Calculated properties

titanium tin selenide TiSnSe2 in R-3m
functional: r2SCAN
ω_p: 4.05 eV
rms electron group velocity at E_F: 5.67 ×10⁵ m/s
λ × ρ_0: 20.8 ×10⁻¹⁶ Ω m²
minimum unscreened plasma frequency: 1.70 eV
largest intraband plasma frequency: 4.81 eV
resistivity–mean free path product along the best axis: 15.6 ×10⁻¹⁶ Ω m²

V-Ag-Zn compound VAgZn2 in P4/mmm
functional: r2SCAN
principal EFG component V_zz at the Zn site: -2.26 ×10²¹ V/m²
zinc electric field gradient (EFG) asymmetry parameter: 0.00
absolute value of the nuclear quadrupole coupling constant of zinc: 6.67 MHz
highest zero-field quadrupole resonance frequency of the Zn nuclei: 2.00 MHz

V2P4S13 in P-1
functional: r2SCAN+rVV10
elastic stiffness constant C44: 13.1 GPa
elastic stiffness constant C55: 15.4 GPa
elastic stiffness constant C66: 13.9 GPa
elastic stiffness constant C14: -0.6 GPa
elastic stiffness constant C15: 10.4 GPa
elastic stiffness constant C16: -1.4 GPa

tungsten chromium silicide WCrSi2 in P4mm
functional: r2SCAN
ω_p: 3.21 eV
rms electron group velocity at E_F: 4.32 ×10⁵ m/s
λ × ρ_0: 21.1 ×10⁻¹⁶ Ω m²
minimum unscreened plasma frequency: 2.72 eV
largest intraband plasma frequency: 3.43 eV
resistivity–mean free path product along the best axis: 18.8 ×10⁻¹⁶ Ω m²

lanthanum copper magnesium sulfide LaCuMg2S4 in Cmcm
functional: r2SCAN
bulk modulus B: 80 GPa

Y10Si3Sb3 in P-62m
functional: r2SCAN
C_abs/V of a small sphere in water (400–700 nm): 15 μm²/μm³
C_abs/V of a small sphere in water (700–1350 nm): 6.3 μm²/μm³

Li-Ag-Zn compound Li6Ag5Zn in C2/m
functional: r2SCAN
average Bader charge of Li: 0.85 e
average Bader charge of Ag: -0.90 e
average Bader charge of Zn: -0.62 e

cesium yttrium plutonium sulfide Cs3Y3PuS8 in R-3m
functional: r2SCAN+rVV10
E_VBM − E_VBM(opposite spin): 0.45 eV
conduction band edge splitting ΔE_c between spin channels: 1.14 eV

LiC2O2 in C2/m
functional: r2SCAN shifted to the HSE06 gap
refractive index at 589 nm at 22° to the c axis: 1.48
refractive index for 589 nm light polarised parallel to the b-axis: 2.02
real part of the refractive index at 589 nm with the electric field 34° off the a axis: 2.03

Ta-Mo-Ir compound Ta3Mo2Ir in P4/mmm
functional: r2SCAN
E_f: -0.36 eV per atom

sodium lithium germanide NaLi3Ge2 in Pnma
functional: r2SCAN
Ge 4s PDOS at E_F (states/eV/Ge atom): 0.013
Ge 4p PDOS at E_F (states/eV/Ge atom): 0.41

Ca4C3S in P1
functional: r2SCAN
ε″ (interband, 0.5 eV): 11
ε″ (interband, 0.75 eV): 7.3
ε″ (interband, 1 eV): 4.9
ε″ (interband, 1.25 eV): 3.6
ε″ (interband, 1.5 eV): 4.0
ε″ (interband, 2 eV): 3.5

potassium silver fluoride KAg3F6 in Cmmm
functional: r2SCAN
spin polarization P at the Fermi energy: 84 %

Zn-Al compound ZnAl6 in Cmcm
functional: r2SCAN
real relative permittivity (n² − k²) at 633 nm: -56
imaginary part of the dielectric function at 633 nm: 23

Sn2Se3 in P-3m1
functional: HSE06
theoretical fundamental gap including spin–orbit effects: 0.00 eV

Cs4Ag2AsP in Amm2
functional: r2SCAN+rVV10
E_f: -0.47 eV per atom